DFT results

r2SCAN+rVV10 predicts that a loss peak (mostly the Si-H stretch of SiH bonded to three Si) in the infrared difference spectrum (after less before, reacting groups only, field normal to the surface, 20 cm-1 line width) of the step H* + H* → H2(g) (at two bonded surface atoms (Si-H and Si-H)) on hydrogen-covered silicon (110) (1.3 nm² surface cell) (remark: the product may have lower forms) has a harmonic wavenumber of 2147 cm-1.
LAK on r2SCAN geometries gives an O atom (bonded to 2 In and 1 Zn at 1.93 to 2.06 Å) in amorphous InGaZnO4 with a low mass density of 5.53 g cm⁻³ (non-defective cell, melt-quench realization 6) (remark: such values missed their lab check; a learned potential made the glass) a quadrupole coupling C_Q of ¹⁷O of 4.77 MHz.
r2SCAN+rVV10 on r2SCAN geometries gives an extra Ru atom in amorphous HfAl2O5 (charge +2, Fermi level at mid-gap, mean over cells' lowest sites) (remark: not checked against measurements; a learned potential made the glass; the glass settled further in some cells) a solution energy (against bulk Ru) of 2.49 eV and a solution energy (against a free Ru atom) of -4.18 eV.
PBEsol gives TiO2:In (rutile, 2 In_Ti + 1 V_O in 8 f.u.) (single-domain Imm2 phase, lowest-energy configuration sampled, clamped at its stress-free lattice, 0 K, parent rutile axes ordered a ≤ b) (remark: the same calculation in r2SCAN+rVV10 missed its lab check; undoped rutile TiO2 comes out much too soft) a permittivity between fields of ±1 MV/cm (along b) of 36.5, a polarization induced by 1 MV/cm (along b, in the stiffer sense) of 3.12 μC/cm², an energy density stored at 1 MV/cm (along b, in the stiffer sense) of 1.55 J/cm³, a polarization induced by 1 MV/cm (along b, in the softer sense) of 3.16 μC/cm² and an energy density stored at 1 MV/cm (along b, in the softer sense) of 1.58 J/cm³.
r2SCAN ΔSCF on r2SCAN+rVV10 geometries gives an N atom (in C4H13N2Si; bonded to 2 C and Si) of the adsorbed product of the step O-H* + SiH(NMe2)3 → O-SiH(NMe2)2* + HNMe2 on amorphous SiO2 with 4.1 OH groups/nm² (adsorption density 0.69 nm⁻²) (remark: its lab check passed, but had no case like this; one small patch, and a learned potential made the glass; the surface is metastable, as it has a lower form; the product may have lower forms) a core-level N 1s binding energy (from the vacuum level of the adsorbate-free surface, calibrated to one measured line) of 404.12 eV.
HSE06 gives an adatom of H on free-standing monolayer 1T-SnSe2 (remark: such sites, shapes and spins missed their lab check) a height of the H atom above the sheet's outer atomic plane (charge -1) of 0.72 Å and a Bader charge of the H atom (charge -1) of -0.05 e.
ωB97M-V//r2SCAN+rVV10 predicts that the reaction [C5H5N]* + Mo(CO)6 → [C5H5N]Mo(CO)5* + CO at a full inhibitor layer of pyridine (bound by pyridine → pyridine*; 0.9 per nm²) on amorphous Al2O3 with 7.2 OH per nm² (1.11 nm² cell) (remark: not checked against measurements; from a constrained structure, not a true saddle; one patch of a glass that a learned potential made; the slab has a lower form) has a transition-state energy (relative to the separated reactants) of 1.36 eV and an activation barrier (from the adsorbed state) of 2.30 eV.
r2SCAN predicts that hexagonal NbB2 (remark: not checked against measurements) has a squared Drude plasma energy (along a) of 73.3 eV² and a squared Drude plasma energy (along c) of 78.9 eV².
rev-vdW-DF2 gives Al(iPr-amd)(CH3)2 adsorbed on Cu(111) (iPr-amd: N,N'-diisopropylacetamidinate) (remark: this method missed its lab check) an adsorption energy (negative if bound) of -0.94 eV and a formation energy (against Al(s), CH4(g), NH3(g) and H2(g)) of 5.74 eV.
r2SCAN+rVV10//rev-vdW-DF2 predicts that the reaction CH3CH* → CH3* + CH* on Si-terminated tetragonal WSi2(112) (remark: not checked against measurements; the surface itself rearranges) has a reaction energy (each species adsorbed separately) of -0.90 eV.
r2SCAN+rVV10 predicts that the (21-30) 180° domain wall in wurtzite ZnSe (kinked IDB*, kink spacing 2½ cells, migrating by kink motion, +3% biaxial strain perpendicular to the polar axis) (remark: not checked against measurements; small changes of the gap are unreliable) has a calculated band gap (of a single domain, on the supercell's k-mesh) of 1.72 eV, a calculated band gap (with the walls, on the supercell's k-mesh) of 1.71 eV, a valence band edge relative to a single domain's of 0.02 eV and a conduction band edge relative to a single domain's of 0.01 eV.
r2SCAN-D4//ωB97X-D3(BJ) predicts that the gas-phase dissociative ionization e⁻ + Ge(NH2) → Ge + NH2⁺ + 2 e⁻ (remark: not checked against measurements; an atom's spin-orbit lowering may be too small) has a thermochemical threshold energy at 0 K of 14.69 eV.
PBEsol predicts that randomly placed Si atoms on Pt sites in PtSi (Pnma) (6.0 per 100 lattice sites, or 12% of the Pt sites) (remark: the perfect host distorts too; many defects may have changed form on relaxing) has a density of states at the Fermi level of 0.29 states/(eV atom).
r2SCAN with HSE06 band edges predicts that Ta_i in cassiterite (SnO2) (each chemical potential set to the energy per atom of the pure element) (remark: a lower state may be missing; an unsure finite-size correction; not checked against measurements) has a formation energy with Fermi level in mid gap of -4.03 eV and a most stable charge with Fermi level in mid gap of 5 e.
LAK on r2SCAN geometries predicts that a Zn atom (neighbours O at 1.85, 1.86 and 1.98 Å; nearest metal Zn at 2.89 Å; 4.55 Å from the defect) at an O vacancy (charge +1; the missing O was bonded to 1 Ga and 2 Zn; nearest metals Zn at 1.7 Å, Ga at 1.9 Å, Zn at 2.5 Å, Zn at 3.4 Å and Zn at 3.4 Å) in Ga-Zn-O in the amorphous phase (Ga:Zn at. ratio 1:2) (remark: not checked against measurements; a learned potential made the glass; the isotropic part lacks core polarization; this form is never the stable one in HSE06) has an isotropic ⁶⁷Zn hyperfine coupling of 9.9 MHz, a principal ⁶⁷Zn hyperfine value (smallest in size) of 9.3 MHz, a principal ⁶⁷Zn hyperfine value (middle in size) of 9.6 MHz and a principal ⁶⁷Zn hyperfine value (largest in size) of 11.0 MHz.
RPBE predicts that a gallium dangling bond back-bonded to three nitrogen atoms near the interface of Al2SiO5 with the (0001) surface of GaN (0.9 Å into the GaN from interface 1, the Ga face, (0001), of GaN against Al2SiO5, total charge 0, reaction: Ga• + HF → Ga-F + H) (remark: one path at one site in one model; not checked against measurements) has an energy of the transition state relative to the neutral dangling bond alone and HF in the gas of 2.01 eV, an energy of the final state relative to the neutral dangling bond alone and HF in the gas of 1.44 eV and a reaction energy from separated reactants to separated products of 1.10 eV.
r2SCAN+rVV10 predicts that a free-standing (-101) film of 10 cation layers cut from monoclinic (P21/c) HfO2 (bare) (remark: not checked against measurements) has a surface stress along the cell's 5.18 Å edge (positive if tensile) of -2.19 N/m, a surface stress perpendicular to the cell's 5.18 Å edge (positive if tensile) of 5.50 N/m and a magnitude of the shear surface stress along the cell's 5.18 Å edge of 0.01 N/m.
r2SCAN+rVV10 gives a free-standing (001) film of 4 cation layers cut from anatase (I41/amd) TiO2 (bare) (remark: not checked against measurements) a surface stress along the cell's 3.77 Å edge (positive if tensile) of -1.29 N/m, a surface stress perpendicular to the cell's 3.77 Å edge (positive if tensile) of 6.92 N/m and a magnitude of the shear surface stress along the cell's 3.77 Å edge of 0.01 N/m.
harmonic transition-state theory on rev-vdW-DF2 predicts that the reaction N2H4* → NH2NH* + H* on W(110) (remark: this method missed its lab check on barriers) has a log10 of the forward rate constant in s⁻¹ (200 °C) of 8.9, a log10 of the forward rate constant in s⁻¹ (300 °C) of 9.6, a log10 of the forward rate constant in s⁻¹ (400 °C) of 10.2, a log10 of the backward rate constant in s⁻¹ (300 °C, per site at unit coverages) of -2.7 and a log10 of the reaction probability per collision from the gas (300 °C) of 0.0.
rev-vdW-DF2//r2SCAN+rVV10 predicts that the reaction ZnEt2 → ZnEt* + Et* (dissociative adsorption) on uncovered Ir(111) surface (1.02 nm² supercell) (remark: not checked against measurements) has a reaction energy (from the separated reactants to the product) of -2.39 eV and a reaction energy (from the separated reactants to the product, at the best site found) of -2.46 eV.
r2SCAN+rVV10//rev-vdW-DF2 predicts that CH2C(CH2)CH2O* → CH2C(CH)CH2O* + H* on Ru(10-15) (remark: not checked against measurements) has a reaction energy (each species adsorbed separately) of -0.15 eV.
r2SCAN+rVV10 gives a C atom (bonded to 3 H and C) of intact adsorbed acetic acid on clean InP(110) surface (adsorption density 0.68 nm⁻²) a bond length C-H of 1.09 Å, a bond length C-C of 1.49 Å and a height above the adsorbate-free surface's top heavy atom of 2.7 Å.
r2SCAN+rVV10 gives the reaction Cl(g) + H* → HCl(g) (abstraction by a radical) at a surface Si atom that is rebonded to a step on H-covered Si(001)-2×1 with rebonded SB steps (4.73 nm² supercell) (remark: this method missed its lab check on barriers; no saddle was found; the barrier from the intact adsorbed state is unknown; the path is probably at a poor site) an activation barrier (from the start of the path) of 0.00 eV and an overall barrier (largest rise from any state to a later one, desorption included) of 0.22 eV.
ωB97M-V//ωB97X-D3(BJ) gives the gas-phase electron–GeClI3 collision process yielding the GeClI2⁺ fragment ion, a neutral I atom and 2 free electrons (remark: not checked against measurements) a thermochemical threshold energy at 0 K of 10.14 eV.
r2SCAN with half a core hole predicts that an O atom (neighbours Ga at 1.82 Å (which has 4 O), Zn at 1.85 Å (4 O), In at 2.22 Å (4 O); 3.37 Å from the defect) at an O vacancy (charge 0; the missing O was bonded to 3 In and 1 Ga; nearest metals Ga at 1.5 Å, In at 1.8 Å, In at 2.3 Å, In at 2.8 Å and In at 3.8 Å) in amorphous mixed oxide of indium, gallium and zinc in the atomic proportions 4:1:1 (spectrum broadened by 1 eV, photon energies calibrated using the experimental ZnO peak) (remark: such values missed their lab check; a learned potential made the glass) has an onset of the O K-edge absorption (where the cross-section reaches 0.25 Mb) of 531.74 eV, a centroid of the O K-edge absorption (over 528 to 548 eV) of 539.00 eV, a peak energy of the O K-edge absorption (1st of 3 peaks) of 535.0 eV, a peak energy of the O K-edge absorption (2nd of 3 peaks) of 536.7 eV and a peak energy of the O K-edge absorption (3rd of 3 peaks) of 546.5 eV.
r2SCAN predicts that Sc_Ce in cubic CeO2 (remark: this charge state isn't settled) has a distance from the Sc atom to its nearest neighbour, O (charge +3) of 2.06 Å and a displacement of the Sc atom from the lattice site (charge +3) of 0.44 Å.
B3LYP-D4/C-PCM with no outer waters predicts that the aqueous [Ni(N2H4)(H2O)5]²⁺ ion (octahedral, triplet, ligand bound by 1 amine N; ligand, in any protonation state: hydrazine) has a highest harmonic wavenumber of 3825 cm-1.
ωB97M-V//ωB97X-D3(BJ) predicts that dissociative electron attachment to gas-phase CaCl2 yielding Cl⁻ and CaCl (remark: not checked against measurements) has a thermochemical threshold energy at 0 K of 1.43 eV.
PBE0-D3(BJ)//ωB97X-D3(BJ) gives the gas-phase reaction Si(CH3)2(N(CH3)2)2 + SiCl(OSiH3)3 → SiCl(CH3)2(N(CH3)2) + Si(OSiH3)3(N(CH3)2) (second reactant: a molecular model of a chloride; surface modeled: silica) (remark: not checked against measurements) a reaction enthalpy at 298 K of -27.3 kJ/mol.
ωB97M-V//ωB97X-D3(BJ) gives loss of Cl⁺ from gas-phase RuCl(OH)⁺ leaving neutral Ru(OH) (remark: not checked against measurements) a dissociation energy at 0 K of 7.92 eV.
HSE06 gives Nb_Mo in free-standing monolayer 2H-MoS2 under 2% biaxial compressive strain (remark: a lower bound, as the guest's own compounds aren't counted; not checked against measurements) a formation energy when neutral (Mo-rich, with Nb from bcc Nb) of -0.09 eV and a formation energy when neutral (S-rich, with Nb from bcc Nb) of -2.97 eV.
optB88-vdW//r2SCAN+rVV10 gives the reaction [C2H5O]* + Mo(PhEt)2 → [C2H5O]Mo(PhEt)* + PhEt (Mo(PhEt)2 = bis(ethylbenzene)molybdenum) at a full inhibitor layer of ethanol (bound by EtOH → C2H5O* + ½ H2; 6.7 per nm²), less one molecule per cell, on clean TiN(100) surface (surface cell area 1.78 nm²) (remark: not checked against measurements) a reaction energy (from the separated reactants to the adsorbed products) of 0.87 eV.